DFT results

gaseous HfCl(OtBu), name: (tert-butoxo)chlorohafnium; ωB97M-V//ωB97X-D3(BJ) (remark: not checked against measurements; the spin-orbit correction may lower a closed shell slightly too much); AIE 6.78 eV
methylated amorphous SiO2 with 2.8 Si-CH3/nm² and 1.4 OH/nm² (model of SiOCH), reaction O-H* + PH2(tBu) → O-PH(tBu)* + H2 (PH2(tBu) = (tert-butyl)phosphine), slab cell with a surface area of 1.45 nm²; HSE06-D3(BJ)//r2SCAN+rVV10 (remark: not checked against measurements; one patch of a glass that a learned potential made; the slab may have a lower form); energy change of reaction from isolated reactants to adsorbed products -0.32 eV; ΔE_rxn (separated reactants → separated products) -0.25 eV; product desorption energy 0.07 eV
single substitutional Ge impurity in the surface plane of Rh(110); RPBE on rescaled rev-vdW-DF2 geometries (remark: the same calculation in rev-vdW-DF2 missed its lab check on pure metals); substitution energy E_sub (Ge on the Rh site, elemental solid reference states) -1.90 eV; energy change on moving the impurity to this site from an equivalent site 5.2 Å below the surface -1.15 eV
sapphire (aluminium oxide), C-Ca pair (CAl–CaAl), q = 0, point group C1; PBEsol at r2SCAN's lattice; mean C–O distance (defect C to 2 O neighbours) 1.274 Å
pristine TiN(100), MoF6 adsorbed on a full inhibitor layer of bis(dimethylamino)dimethylsilane (bound by SiMe2(NMe2)2 → SiC4H12N* + C2H6N*; 1.1 per nm²), less one molecule per cell,, slab cell with a surface area of 1.78 nm²; r2SCAN+rVV10 (remark: not checked against measurements); energy of molecular adsorption, with negative values meaning bound -5.85 eV
Zn_Ir in IrSi(011) (Si-terminated, site depth 0.6 Å), crystal axes b, a, c in order of increasing length; r2SCAN+rVV10 on rescaled rev-vdW-DF2 geometries (remark: the same calculation in rev-vdW-DF2 missed its lab check on pure metals); substitution energy E_sub (Zn on the Ir site, elemental solid reference states) 0.80 eV
B substituting for Si at the coincidence interface of B20 CoSi(001) with O-terminated α-quartz SiO2(0001), most stable site, one solute atom per 1.54 nm², matched at 8:7 surface cells, rotated by 0°, SiO2 strained by 2.9% and 1.8%; r2SCAN meta-GGA (remark: an idealized interface, with no sites tried inside the SiO2; the partner has distorted; the host has moments that may be an artifact; the interface was relaxed in a higher electronic state); closest B-Co separation at the solute atom 2.07 Å; closest B-Si separation at the solute atom 2.23 Å; atoms-in-molecules (AIM) charge of the B solute atom -0.40 e; Hirshfeld magnetic moment of the B solute 0.04 Bohr magnetons; boron solute atomic volume from Voronoi analysis 8.5 Å^3
the reaction RuCp2* → Ru(cyclo[CCHCHCHCH])(Cp)* + H* on Ru(0001) precovered with 7.5 NH per nm², 1.59 nm² cell; r2SCAN+rVV10//rev-vdW-DF2 (remark: the same calculation in rev-vdW-DF2 missed its lab check on clean surfaces' barriers); forward activation barrier from the adsorbed reactant 0.42 eV
amorphous In-Ga-Zn-O (In:Ga:Zn = 1:3:6), In atom (bonded to 5 O; to 6 O without the defect; 2.02 Å from the defect) at an O vacancy (charge +2; the missing O was bonded to 2 In, 1 Ga and 1 Zn; nearest metals In at 2.0 Å, Zn at 2.2 Å, Ga at 2.3 Å, In at 2.7 Å and Zn at 3.3 Å); HSE06 on r2SCAN geometries (remark: such values missed their lab check, which had only other elements; a learned potential made the glass; includes a lasting rearrangement of the glass); C_Q (e²qQ/h) of ¹¹⁵In -381 MHz
vapor-phase SiF2 insertion into a bond of MoO2Br2 producing MoO2(SiBrF2)Br; PBE0-D3(BJ)//ωB97X-D3(BJ) (remark: the same calculation in ωB97M-V missed its lab check on activation energies; a lower saddle may exist; part of the path wasn't followed, so the barrier may be higher); ΔH‡ (298 K, singlet, vs. separated reactants) -2.6 kJ/mol
Sn_Ga with added H near the a-HfO2/a-InGa3Zn2O8 interface, in the amorphous InGa3Zn2O8, 1.4 Å away from interface 1; HSE06 hybrid DFT (remark: one site in one model; one charge is only metastable; the passivant doesn't stay bonded at the defect; includes a wider rearrangement of the stack; this method missed its lab check); thermodynamic transition level ε(+2/+1) relative to the valence band maximum of amorphous InGa3Zn2O8 4.63 eV; thermodynamic transition level ε(+2/0) relative to the valence band maximum of amorphous InGa3Zn2O8 3.89 eV
4H-silicon carbide, Si-site Mn (MnSi), 4H phase, +1 charge state, spin-1 state, on the Si h site, near-C_3v geometry; r2SCAN on HSE06 geometries (remark: may be spin-contaminated); summed spin population Σρ(C) -0.47 electrons; summed spin population Σρ(Mn) 2.33 electrons; summed spin population Σρ(Si) 0.14 electrons
In-Ga-O in the amorphous phase (In:Ga at. ratio 1:2), In atom (neighbours O at 2.04, 2.07, 2.07 and 2.13 Å; nearest metal Ga at 3.23 Å; 4.82 Å from the defect) at an O vacancy holding two H (charge +1; as two H on metals; the missing O was bonded to 1 In and 2 Ga; nearest metals Ga at 1.8 Å, In at 2.4 Å, In at 3.1 Å, Ga at 3.3 Å and Ga at 3.4 Å); HSE06 on r2SCAN geometries (remark: a learned potential made the glass; this method's Ga and In couplings were 30 to 70% too small in two measured radicals; the isotropic part lacks core polarization; this form is never the stable one in HSE06); isotropic hyperfine parameter a for In-115 26.1 MHz; ¹¹⁵In hyperfine interaction along the principal axis of weakest coupling 24.5 MHz; intermediate-magnitude principal value of the ¹¹⁵In hyperfine tensor 24.8 MHz; largest-magnitude principal value of the ¹¹⁵In hyperfine tensor 29.0 MHz
In-Zn-O in the amorphous phase (In:Zn at. ratio 1:2), O atom (bonded to 4 Zn at 1.90 to 2.00 Å), quenched, defect-free, sample ID 1; HSE06 on r2SCAN geometries (remark: such values missed their lab check; a learned potential made the glass); oxygen-17 quadrupolar coupling C_Q -1.82 MHz
HNEt2 adsorbed on Si(100)-(2×1), with one H on each dimer atom, molecularly adsorbed at 0.85 per nm²; r2SCAN+rVV10; E_def(surface) 0.01 eV; adsorbate preparation energy 0.00 eV; interaction term of the adsorption energy, with adsorbate and surface in their deformed geometries -0.36 eV; non-local van der Waals contribution to the adsorption energy -0.27 eV
bare W(110) surface, reaction MoO2(acac)2 → MoO2(acac)* + acac* (MoO2(acac)2 = bis(acetylacetonato)dioxomolybdenum), slab cell with a surface area of 1.48 nm²; RPBE//r2SCAN+rVV10 (remark: r2SCAN+rVV10 missed its lab check on barriers; a higher saddle may lie on the way; other bonds change too); transition-state energy referenced to the reactants at infinite separation -1.71 eV
the gas-phase dissociation RuBr2(CO) → RuBr2 + CO; ωB97M-V//ωB97X-D3(BJ) (remark: not checked against measurements); ΔE_diss(0 K) 1.22 eV
CH3OH* dissociation into CH3* and OH* on Mo(321); rev-vdW-DF2; C-O separation at the saddle point for the dissociating bond 2.04 Å; magnitude of the imaginary frequency at the transition state in the rigid-slab approximation 444 cm^-1; net charge on the adsorbate at the saddle point (Bader partitioning) -0.35 e; change in forward activation energy on including zero-point energy -0.14 eV
bare monoclinic ZrO2(-111), etch step F2(g) → F (on 1 O and 1 Zr) + F (on 1 Zr) (F2 breaking its F-F bond), 1.33 nm² cell; r2SCAN+rVV10 (remark: not checked against measurements; no saddle was found); activation energy relative to the start of the reaction path 0.00 eV
beta-Si3N4 [P63/m], Ge on Si's site next to a vacancy of N, charge 0, spin 1/2, on the N site with 3 Si at a mean 1.73 Å, about Cs symmetry, nucleus: N with 3 Si at 1.72 to 1.73 Å, 1.72 Å from the atom with the most spin, mean of 2 alike; HSE06 hybrid DFT; p contribution to the site's PAW-sphere spin magnetisation 0.026 electrons
Si–Si bond oxidation in SiH2(OH)-SiH2F (Si cluster model) by aqueous HO2⁻, multistep oxidation in 1 M etchant with 3 extra explicit solvent waters; r2SCAN-D4/SMD//B3LYP-D4 (remark: this method missed its lab check); ΔG_RC relative to isolated reactants (T = 25 °C) -25.0 kJ/mol; Gibbs activation energy ΔG‡ of TS1 measured from the separate reactants (2 H transfers with formation of the Si-O bond, 25 °C) -15.7 kJ/mol; ΔG of the pre-cleavage intermediate measured from the separated reactants at 25 °C -40.0 kJ/mol; ΔG(TS2) vs. separated reactants (Si–O forming, Si–Si and O–O breaking, 3 H transfers, 25 °C) -40.8 kJ/mol; relative Gibbs energy of the post-reaction complex (25 °C, separated reactants as zero) -589.3 kJ/mol
gas-phase reaction GaH2(SiH3) → GaH2 + SiH3; CCSD(T)//PBE0-D3(BJ) (remark: not checked against measurements); bond dissociation enthalpy at 298 K 289.8 kJ/mol
Mo5Si3 [I4/mcm], C on Si's site, the 8h Si site; RPBE (remark: not checked against measurements); defect formation energy relative to the lowest-energy C site at the Mo-rich limit where a native defect becomes spontaneous 0.00 eV; defect formation energy relative to the lowest-energy C site at the Si-rich limit where a native defect becomes spontaneous 0.92 eV; E_f − E_f,min for C sites at mid-range chemical potentials 0.09 eV
(21-33)-twin boundary in A3-structured Zr; r2SCAN meta-GGA (remark: not checked against measurements); bulk work of separation W_sep for the same planes as the GB 3.67 J/m2
lutetium-doped wurtzite GaN (16.7% of cation sites), (0001) film, equibiaxial strain -1%, one SQS realization, cell contents Ga40Lu8N48; HSE06 on r2SCAN+rVV10 geometries (remark: this method missed its lab check); calculated E_gap (counting any defect levels) 3.40 eV
two-atom system of uncharged Tc and Ir in free space, lowest state found, impact parameter b = 0, vs. E_cm; scalar-relativistic LDA (remark: not checked against measurements); classical turning point at 300 eV 0.951 Å; classical turning point at 1000 eV 0.725 Å; classical turning point at 3000 eV 0.532 Å
the gas-phase ligand exchange WF6 + Zn(C2H5)2 → W(C2H5)F5 + Zn(C2H5)F; ωB97X-D3(BJ); Δ_rS(298 K, 1 bar) 16.3 J/(mol K); zero-point energy correction to the reaction enthalpy 1.1 kJ/mol
amorphous Ta2O5 with 4.7 OH per nm², reaction O-H* + HfCl4 → O-HfCl3* + HCl at a full inhibitor layer of aniline (bound by aniline + OH* → C6H6N* + H2O; 3.9 per nm²), less one molecule per cell,, 1.27 nm² cell; r2SCAN+rVV10 (remark: not checked against measurements; one patch of a glass that a learned potential made; the slab has a lower form); transition-state energy referenced to the reactants at infinite separation -0.27 eV; E_a from the adsorbed state 0.87 eV; ΔE_TS, inhibited minus uninhibited surface, each at its best site 1.11 eV; energy change of reaction from isolated reactants to adsorbed products -0.67 eV; ΔE_rxn (separated reactants → separated products) -0.47 eV
Fe adatom on pristine freestanding monolayer h-BN, as adsorbed, periodic sheet model with 72 atoms; r2SCAN+rVV10; HOMO level, with the atom-side vacuum level as zero -3.92 eV; lowest unoccupied molecular orbital (LUMO) energy with respect to the vacuum on the atom's side of the sheet -2.40 eV
gaseous MoO2(OEt), name: ethoxodioxomolybdenum; ωB97M-V//ωB97X-D3(BJ); molybdenum 4d content of the orbital vacated by vertical electron removal 56 %; oxygen 2p content of the orbital vacated by vertical electron removal 20 %; molybdenum 5s content of the orbital vacated by vertical electron removal 19 %; contribution from outside the free atoms' occupied shells to the orbital emptied by vertical ionisation 6 %; root-mean-square (RMS) radius of the orbital from which the electron is removed in vertical ionization 1.4 Å
Al(C2H5)3Cl* dissociation into Al(C2H5)2Cl* and C2H5* on the Al/Rh-terminated RhAl(110) surface; harmonic transition-state theory on r2SCAN+rVV10//rev-vdW-DF2 (remark: the same calculation in rev-vdW-DF2 missed its lab check on barriers); log10 k_fwd (s⁻¹) at 200 °C 10.0; log10 k_fwd (s⁻¹) at 300 °C 10.4; log10 k_fwd (s⁻¹) at 400 °C 10.7; log10 of the site-normalized backward rate constant in s⁻¹ at unit coverages, 300 °C 3.1
wurtzite GaN [P63mc], F on N's site, charge +2, no free-carrier scattering, 1e20 defects/cm³, averaged over directions; HSE06 (partly with r2SCAN force constants) + T-matrix and Boltzmann transport (remark: the same calculation in r2SCAN missed its lab check on dopants that give free carriers); κ_lat at 300 K with the defects modeled as pure mass disorder 238 W/(m·K)